## molybdenum diselenide (MoSe2) in P-6m2, carriers: electrons
full matrix elements in PBEsol, on HSE06's bands results
electron mobility from full matrix elements: 250 cm²/(V s)